Relaxed structures from a DFT study of Mn on Ga's site at the Ga core of the Frank partial of vacancy type in GaAs (F-43m)

They can include metastable forms and reference structures, such as a clean host or a free molecule. Learned potentials proposed many of the starting structures, and made any amorphous part.

The defect in the dipole's cell (As308Ga307Mn, charge +2, net moment 4 μB), relaxed in r2SCAN:
616
Lattice="21.3215 -21.2769 -1.8854 20.0624 21.2769 1.9412 0 0 16.0337" pbc="T T T"
As 23.971 -11.88 0.049
Ga 26.29 -11.052 0.026
As 26.29 -8.593 0.029
Ga 21.697 -7.762 0.05
Ga 28.537 -7.632 -0.002
As 33.062 -7.436 0.04
Ga 7.865 -6.641 0.044
As 21.697 -5.316 0.049
As 28.519 -5.222 0.013
Ga 23.994 -4.558 0.031
As 7.915 -4.172 0.032
Ga 30.561 -3.893 0.031
As 35.286 -3.728 0.047
Ga 10.277 -3.618 -0.031
Ga 3.354 -2.958 0.031
As 24.074 -2.121 0.023
Ga 29.548 -1.706 0.038
Ga 26.322 -1.237 -0.016
As 3.497 -0.474 0.044
As 37.721 -0.352 0.047
As 19.114 -18.34 0.09
Ga 21.503 -17.58 0.093
As 21.588 -15.118 0.072
Ga 23.946 -14.343 0.059
Ga 16.959 -14.096 0.075
As 17.004 -11.633 0.069
Ga 19.35 -10.95 0.064
Ga 12.435 -10.397 0.076
As 19.376 -8.501 0.061
As 12.446 -7.945 0.089
Ga 14.814 -7.387 0.058
Ga 35.273 -6.256 0.052
As 14.844 -4.957 0.06
Ga 17.188 -4.327 0.065
Ga 37.646 -2.848 0.054
As 17.239 -1.908 0.088
Ga 19.549 -1.173 0.065
Ga 12.699 -0.592 0.096
Ga 14.956 2.124 0.219
As 12.603 1.739 0.874
Ga 9.471 7.569 1.787
As 7.362 6.181 1.939
As 14.09 7.662 1.924
As 9.531 10.032 1.879
Ga 11.678 11.343 1.916
Ga 27.462 -14.295 2.035
As 27.474 -11.791 2.039
Ga 29.682 -10.624 2.018
As 29.752 -8.152 2.033
Ga 25.14 -7.796 2.036
Ga 31.872 -6.773 2.048
As 25.124 -5.347 2.033
Ga 27.375 -4.444 2.004
As 31.885 -4.23 2.046
As 4.505 -3.838 2.033
Ga 6.894 -3.168 2.034
Ga 34.068 -2.924 2.041
As 27.658 -2.016 1.952
Ga 22.975 -1.261 2.032
As 7.173 -0.655 2.024
As 34.1 -0.299 2.034
Ga 4.814 0.315 2.022
Ga 31.931 0.992 2.013
As 22.973 1.168 2.041
Ga 25.262 1.954 1.991
As 4.973 2.816 2.01
As 32.18 3.476 2.006
Ga 7.379 3.603 2.018
Ga 34.568 4.043 2.017
As 25.304 4.356 2.018
As 18.533 4.526 2.044
Ga 27.637 4.954 1.979
Ga 20.816 5.308 2.022
As 34.662 6.525 2.008
As 27.734 7.373 2.003
As 20.844 7.744 1.993
Ga 30.114 7.878 1.997
Ga 23.154 8.487 1.994
Ga 16.333 8.591 1.963
As 30.128 10.328 1.997
As 23.187 10.925 1.983
As 16.304 11.032 1.951
Ga 25.528 11.597 1.994
Ga 18.609 11.87 1.964
As 25.564 14.045 1.981
As 18.635 14.326 1.956
Ga 20.976 15.106 1.967
As 21.044 17.564 1.96
As 22.686 -18.408 2.102
Ga 17.957 -17.483 2.094
As 25.122 -15.15 2.067
As 18.07 -15.007 2.08
Ga 20.433 -14.278 2.077
As 20.479 -11.817 2.067
As 13.551 -11.331 2.069
Ga 22.815 -11.056 2.055
Ga 15.905 -10.712 2.073
As 22.832 -8.599 2.052
As 15.921 -8.264 2.074
As 8.959 -7.569 2.055
Ga 18.268 -7.624 2.066
Ga 11.308 -6.963 2.064
As 18.288 -5.187 2.07
As 11.323 -4.481 2.07
Ga 20.6 -4.461 2.056
Ga 13.731 -4.113 2.066
As 20.675 -2.023 2.059
As 13.704 -1.718 2.075
Ga 16.079 -1.072 2.081
Ga 38.953 0.459 2.054
As 16.26 1.32 2.095
Ga 18.526 2.097 2.067
Ga 13.992 5.268 2.128
As 11.57 4.747 2.54
As 12.746 1.5 3.389
As 10.849 6.886 3.662
Ga 12.893 8.286 3.906
As 12.888 10.722 3.923
As 15.145 14.259 3.945
Ga 26.28 -11.041 4.044
As 26.287 -8.574 4.045
As 12.446 -7.94 4.045
Ga 28.515 -7.552 4.026
As 33.072 -7.452 4.04
As 28.513 -5.122 4.033
Ga 24 -4.577 4.045
Ga 30.571 -3.745 4.036
Ga 3.355 -2.962 4.029
As 24.069 -2.137 4.046
Mn 29.108 -1.647 4.031
Ga 26.326 -1.307 4.025
As 3.503 -0.478 4.001
As 30.643 0.303 4.023
Ga 1.166 0.396 3.996
Ga 35.364 0.534 4.043
As 26.382 1.097 4.017
Ga 28.694 1.738 3.982
Ga 15.041 2.117 4.028
As 8.557 2.61 4.046
As 35.632 3.059 4.029
Ga 3.755 3.649 3.996
As 28.789 4.109 4.006
As 21.907 4.45 4.036
Ga 31.188 4.507 4.013
Ga 24.199 5.206 4.015
Ga 17.427 5.353 4.046
As 31.224 6.953 4.009
Ga 33.595 7.491 4.015
As 24.273 7.626 4.001
As 17.436 7.785 3.986
Ga 26.616 8.26 3.997
Ga 19.729 8.592 3.996
As 26.648 10.694 3.994
As 19.746 11.038 3.975
Ga 29.018 11.251 4
Ga 15.128 11.78 3.953
Ga 22.071 11.799 3.983
As 22.119 14.254 3.973
Ga 24.473 14.967 3.984
Ga 17.465 15.134 3.957
As 17.502 17.603 3.95
Ga 19.873 18.401 3.959
As 19.968 20.877 3.951
As 19.116 -18.34 4.102
Ga 21.506 -17.582 4.107
As 21.587 -15.119 4.085
Ga 23.944 -14.344 4.074
Ga 16.962 -14.097 4.083
As 23.965 -11.878 4.063
As 17.005 -11.636 4.075
Ga 19.352 -10.951 4.072
Ga 12.438 -10.393 4.06
As 19.376 -8.502 4.069
Ga 21.699 -7.767 4.059
Ga 14.811 -7.37 4.084
Ga 7.858 -6.637 4.059
Ga 35.274 -6.251 4.059
As 21.699 -5.32 4.059
As 14.835 -4.934 4.093
Ga 17.184 -4.325 4.076
As 7.9 -4.166 4.063
As 35.277 -3.718 4.053
Ga 37.641 -2.844 4.065
As 17.241 -1.905 4.066
Ga 19.552 -1.168 4.055
Ga 12.707 -0.786 4.135
As 37.707 -0.348 4.061
Ga 8.247 0.109 4.148
As 19.571 1.263 4.098
Ga 21.869 2.018 4.056
As 15.168 4.51 4.088
Ga 10.268 -3.643 4.176
Ga 11.028 3.092 4.254
As 10.352 -1.225 4.815
Ga 9.558 7.324 5.786
As 9.599 9.879 5.831
As 7.35 6.143 5.9
As 13.991 7.533 5.938
Ga 11.681 11.317 5.924
Ga 27.496 -14.317 6.047
As 27.488 -11.808 6.035
Ga 29.711 -10.67 5.952
As 29.764 -8.183 6
Ga 31.871 -6.78 6.026
As 31.882 -4.233 6.032
As 4.47 -3.853 6.042
Ga 4.667 0.336 6.031
Ga 31.936 1.001 6.023
As 22.996 1.155 6.047
Ga 25.266 1.96 6.033
As 4.956 2.817 6
As 32.185 3.48 6.033
Ga 7.379 3.595 6.018
Ga 34.578 4.044 6.037
As 25.307 4.358 6.026
Ga 27.63 4.975 6.011
Ga 20.8 5.3 6.041
As 34.663 6.526 6.027
As 27.74 7.387 6.005
As 20.853 7.738 5.997
Ga 30.124 7.882 6.014
Ga 16.246 8.522 5.98
Ga 23.161 8.485 6.002
As 30.131 10.33 6.007
As 23.188 10.923 5.989
As 16.28 10.986 5.961
Ga 25.532 11.584 5.996
Ga 18.589 11.848 5.974
As 25.563 14.035 5.99
As 18.626 14.309 5.963
Ga 20.969 15.097 5.972
As 21.043 17.559 5.963
As 22.697 -18.408 6.115
Ga 17.956 -17.482 6.104
As 25.14 -15.152 6.075
As 18.067 -15.006 6.091
Ga 20.429 -14.278 6.087
As 20.477 -11.816 6.078
As 13.541 -11.308 6.079
Ga 22.811 -11.054 6.067
Ga 15.904 -10.724 6.08
As 22.83 -8.597 6.065
As 15.924 -8.282 6.077
Ga 25.137 -7.791 6.052
As 8.973 -7.576 6.061
Ga 18.267 -7.627 6.075
Ga 11.358 -7.092 6.077
As 25.122 -5.342 6.058
As 18.286 -5.192 6.077
As 11.409 -4.665 6.083
Ga 20.598 -4.465 6.066
Ga 27.374 -4.441 6.06
Ga 13.743 -4.01 6.1
Ga 6.836 -3.169 6.064
Ga 34.064 -2.933 6.058
As 20.652 -2.027 6.067
As 27.656 -2.009 6.116
As 13.854 -1.566 6.142
Ga 22.961 -1.276 6.058
Ga 16.201 -1.031 6.087
As 6.924 -0.639 6.084
As 34.091 -0.301 6.055
Ga 38.967 0.458 6.06
As 16.057 1.372 6.133
Ga 18.386 2.113 6.079
As 18.505 4.538 6.069
Ga 13.895 5.083 6.073
As 12.109 3.438 6.387
As 10.382 -1.189 7.341
As 10.707 6.866 7.842
Ga 12.827 8.209 7.935
As 12.872 10.674 7.933
As 15.14 14.251 7.95
Ga 26.289 -11.053 8.046
Ga 28.537 -7.637 8.03
As 33.062 -7.436 8.038
As 28.52 -5.227 8.041
As 7.915 -4.173 8.048
Ga 30.57 -3.908 8.05
Ga 10.278 -3.618 7.984
Ga 3.355 -2.958 8.047
Ga 8.333 0.205 7.964
Ga 1.164 0.397 8.036
As 30.551 0.448 8.048
As 19.578 1.258 8.045
Ga 21.875 2.016 8.046
As 8.589 2.819 8.046
As 35.633 3.056 8.045
Ga 3.776 3.649 8.005
As 28.772 4.179 8.047
As 21.915 4.448 8.039
Ga 31.186 4.513 8.043
Ga 24.204 5.207 8.039
As 31.225 6.959 8.027
Ga 33.593 7.508 8.029
As 24.271 7.627 8.011
As 17.444 7.785 7.981
Ga 26.615 8.254 8.017
Ga 19.736 8.589 7.992
As 26.645 10.688 8.001
As 19.747 11.034 7.98
Ga 29.012 11.248 8.01
Ga 15.108 11.764 7.956
Ga 22.07 11.795 7.989
As 22.11 14.247 7.98
Ga 24.46 14.956 7.987
Ga 17.463 15.131 7.963
As 17.505 17.603 7.956
Ga 19.881 18.403 7.965
As 19.996 20.88 7.957
As 19.114 -18.341 8.11
Ga 21.503 -17.58 8.111
As 21.588 -15.119 8.09
Ga 23.946 -14.343 8.077
Ga 16.958 -14.096 8.096
As 23.97 -11.88 8.067
As 17.003 -11.634 8.088
Ga 19.35 -10.951 8.082
Ga 12.436 -10.395 8.097
As 26.289 -8.594 8.051
As 19.374 -8.502 8.08
As 12.447 -7.944 8.107
Ga 21.696 -7.765 8.071
Ga 14.815 -7.386 8.076
Ga 7.865 -6.64 8.059
Ga 35.272 -6.253 8.063
As 21.695 -5.318 8.072
As 14.846 -4.956 8.078
Ga 23.992 -4.566 8.067
Ga 17.189 -4.326 8.084
As 35.281 -3.722 8.063
Ga 37.644 -2.846 8.071
As 24.057 -2.127 8.071
As 17.241 -1.907 8.105
Ga 29.492 -1.754 8.063
Ga 26.32 -1.298 8.095
Ga 19.552 -1.173 8.086
Ga 12.7 -0.593 8.11
As 3.498 -0.474 8.059
As 37.708 -0.349 8.062
Ga 35.365 0.532 8.059
As 26.34 1.106 8.071
Ga 28.599 1.835 8.093
As 15.11 4.527 8.116
Ga 17.383 5.356 8.078
Ga 14.956 2.123 8.232
Ga 10.73 4.357 8.162
As 12.603 1.739 8.884
Ga 9.471 7.571 9.799
As 14.09 7.663 9.939
As 9.531 10.033 9.887
Ga 11.679 11.342 9.922
Ga 29.687 -10.636 10.032
Ga 27.406 -4.411 10.041
As 4.506 -3.84 10.048
As 7.174 -0.655 10.04
Ga 4.815 0.314 10.038
As 4.973 2.815 10.027
Ga 7.379 3.603 10.034
Ga 34.566 4.043 10.047
As 25.298 4.366 10.046
Ga 20.816 5.308 10.045
As 7.363 6.181 9.954
As 34.66 6.525 10.034
As 27.73 7.391 10.029
As 20.845 7.745 10.007
Ga 30.114 7.881 10.036
Ga 23.155 8.487 10.015
Ga 16.334 8.59 9.978
As 30.129 10.331 10.018
As 23.187 10.925 9.997
As 16.305 11.032 9.965
Ga 25.529 11.596 9.998
Ga 18.61 11.87 9.98
As 25.565 14.044 9.99
As 18.636 14.325 9.971
Ga 20.977 15.105 9.982
As 21.045 17.564 9.975
As 22.686 -18.41 10.119
Ga 17.953 -17.485 10.112
As 25.122 -15.152 10.084
As 18.07 -15.008 10.099
Ga 20.433 -14.278 10.095
Ga 27.463 -14.298 10.051
As 20.481 -11.815 10.085
As 27.475 -11.796 10.057
As 13.551 -11.33 10.089
Ga 22.818 -11.052 10.073
Ga 15.904 -10.712 10.091
As 22.838 -8.593 10.071
As 15.921 -8.264 10.092
As 29.764 -8.17 10.05
Ga 25.148 -7.782 10.057
As 8.96 -7.563 10.072
Ga 18.267 -7.624 10.085
Ga 11.309 -6.959 10.081
Ga 31.891 -6.793 10.057
As 25.147 -5.328 10.06
As 18.287 -5.187 10.089
As 11.323 -4.477 10.087
Ga 20.598 -4.46 10.08
As 31.893 -4.274 10.059
Ga 13.731 -4.111 10.083
Ga 6.895 -3.168 10.05
Ga 34.062 -2.939 10.065
As 20.668 -2.022 10.084
As 27.723 -1.972 10.055
As 13.703 -1.716 10.091
Ga 22.966 -1.258 10.081
Ga 16.077 -1.07 10.096
As 34.084 -0.305 10.058
Ga 38.953 0.458 10.067
Ga 31.916 0.991 10.08
As 22.96 1.171 10.07
As 16.26 1.321 10.105
Ga 25.243 1.966 10.101
Ga 18.527 2.098 10.073
As 32.176 3.475 10.053
As 18.533 4.527 10.059
Ga 27.626 4.978 10.087
Ga 13.992 5.268 10.142
As 11.57 4.749 10.554
As 12.748 1.502 11.401
As 10.848 6.888 11.676
Ga 12.893 8.288 11.919
As 12.887 10.724 11.935
Ga 28.514 -7.597 12.044
Ga 3.356 -2.964 12.045
As 3.503 -0.48 12.016
Ga 1.166 0.395 12.011
Ga 15.042 2.119 12.042
Ga 3.756 3.647 12.013
As 31.22 6.945 12.039
Ga 33.586 7.491 12.04
As 24.27 7.629 12.02
As 17.437 7.785 12.002
Ga 26.604 8.292 12.016
Ga 19.731 8.59 12.013
As 26.643 10.718 12.005
As 19.747 11.037 11.991
Ga 29.018 11.258 12.019
Ga 15.128 11.778 11.966
Ga 22.073 11.799 12
As 15.145 14.257 11.956
As 22.12 14.253 11.989
Ga 24.474 14.964 11.997
Ga 17.466 15.132 11.972
As 17.503 17.602 11.964
Ga 19.874 18.4 11.974
As 19.969 20.876 11.964
As 19.117 -18.342 12.118
Ga 21.505 -17.584 12.123
As 21.587 -15.121 12.102
Ga 23.943 -14.347 12.091
Ga 16.955 -14.101 12.099
As 23.963 -11.882 12.08
As 17.004 -11.638 12.092
Ga 26.277 -11.051 12.061
Ga 19.351 -10.951 12.089
Ga 12.44 -10.385 12.077
As 26.282 -8.589 12.063
As 19.379 -8.501 12.086
As 12.448 -7.934 12.062
Ga 21.701 -7.762 12.076
As 33.077 -7.465 12.059
Ga 14.812 -7.367 12.101
Ga 7.858 -6.633 12.076
Ga 35.277 -6.262 12.074
As 21.707 -5.315 12.077
As 28.497 -5.195 12.054
As 14.833 -4.931 12.111
Ga 24.007 -4.557 12.066
Ga 17.182 -4.324 12.093
As 7.9 -4.163 12.08
Ga 30.551 -3.896 12.056
As 35.283 -3.733 12.068
Ga 37.643 -2.847 12.079
As 24.095 -2.12 12.072
As 17.232 -1.904 12.083
Ga 29.552 -1.705 12.073
Ga 19.539 -1.165 12.074
Ga 26.356 -1.242 12.072
As 37.713 -0.351 12.07
As 30.539 0.498 12.065
Ga 35.372 0.526 12.06
As 26.398 1.141 12.069
As 19.55 1.266 12.11
Ga 21.841 2.026 12.078
As 8.557 2.611 12.062
As 35.629 3.054 12.053
As 28.745 4.122 12.067
As 15.168 4.512 12.103
As 21.908 4.457 12.055
Ga 31.134 4.493 12.063
Ga 24.208 5.204 12.07
Ga 17.428 5.353 12.063
Ga 10.268 -3.64 12.193
Ga 12.706 -0.783 12.151
Ga 8.246 0.11 12.165
Ga 11.028 3.094 12.268
As 10.352 -1.222 12.833
Ga 28.615 1.829 12.81
Ga 9.56 7.319 13.803
As 9.602 9.87 13.848
As 7.351 6.141 13.917
Ga 11.683 11.31 13.941
Ga 29.717 -10.679 13.972
As 29.777 -8.198 14.017
Ga 4.665 0.335 14.047
As 4.956 2.816 14.017
As 32.165 3.419 14.048
Ga 7.379 3.594 14.035
As 25.341 4.343 14.044
Ga 27.666 5.069 14.042
As 34.657 6.517 14.043
As 13.99 7.536 13.955
As 27.715 7.462 14.03
As 20.854 7.739 14.016
Ga 30.11 7.895 14.033
Ga 16.246 8.522 13.996
Ga 23.162 8.488 14.022
As 30.135 10.342 14.024
As 23.187 10.925 14.007
As 16.279 10.986 13.977
Ga 25.529 11.591 14.016
Ga 18.589 11.846 13.991
As 25.562 14.04 14.008
As 18.625 14.309 13.979
Ga 20.969 15.096 13.989
As 21.044 17.558 13.979
As 22.697 -18.408 14.132
Ga 17.952 -17.483 14.117
As 25.14 -15.153 14.092
As 18.068 -15.006 14.106
Ga 20.429 -14.276 14.102
Ga 27.497 -14.319 14.064
As 20.48 -11.814 14.094
As 27.491 -11.812 14.052
As 13.54 -11.31 14.094
Ga 22.814 -11.048 14.083
Ga 15.902 -10.725 14.095
As 22.838 -8.589 14.08
As 15.923 -8.283 14.093
Ga 25.146 -7.774 14.067
As 8.973 -7.571 14.078
Ga 18.266 -7.628 14.091
Ga 11.358 -7.089 14.094
Ga 31.888 -6.787 14.054
As 25.149 -5.321 14.069
As 18.284 -5.193 14.092
As 11.409 -4.663 14.101
Ga 20.594 -4.464 14.079
Ga 27.403 -4.391 14.06
As 31.892 -4.265 14.059
Ga 13.742 -4.008 14.118
As 4.469 -3.853 14.06
Ga 6.835 -3.168 14.082
Ga 34.076 -2.945 14.071
As 20.644 -2.029 14.079
As 27.742 -1.958 14.058
Ga 22.947 -1.262 14.062
Ga 16.197 -1.029 14.105
As 6.923 -0.639 14.101
As 34.133 -0.329 14.067
Ga 38.97 0.456 14.075
Ga 31.949 0.882 14.063
As 22.94 1.165 14.066
Ga 25.214 1.918 14.056
Ga 18.378 2.116 14.099
Ga 34.541 4.033 14.051
As 18.504 4.54 14.088
Ga 13.894 5.085 14.089
Ga 20.801 5.3 14.061
As 13.851 -1.564 14.16
As 16.051 1.373 14.151
As 12.11 3.439 14.401
Ga 28.621 1.823 15.296
As 10.381 -1.188 15.36
As 10.706 6.864 15.862
Ga 8.332 0.205 15.981
As 26.401 1.144 16.041
Ga 3.775 3.648 16.022
As 28.746 4.122 16.019
Ga 31.136 4.494 16.029
Ga 24.217 5.198 16.025
As 31.219 6.946 16.031
Ga 33.582 7.505 16.038
As 24.269 7.624 16.03
As 17.444 7.786 15.999
Ga 12.826 8.208 15.955
Ga 26.605 8.28 16.045
Ga 19.736 8.589 16.01
As 12.87 10.674 15.955
As 26.64 10.708 16.03
As 19.746 11.035 15.998
Ga 29.011 11.254 16.025
Ga 15.108 11.762 15.974
Ga 22.07 11.796 16.007
As 15.14 14.248 15.97
As 22.109 14.248 15.998
Ga 24.46 14.956 16.007
Ga 17.463 15.129 15.98
As 17.507 17.601 15.971
Ga 19.882 18.402 15.981
As 19.999 20.879 15.972
Ga 1.162 0.397 16.053
As 30.544 0.496 16.061
Ga 35.384 0.526 16.068
As 19.562 1.258 16.07
Ga 21.852 2.02 16.065
As 8.589 2.819 16.063
As 35.632 3.052 16.051
As 15.108 4.528 16.134
As 21.919 4.451 16.057
Ga 17.381 5.356 16.097
Ga 10.731 4.354 16.181
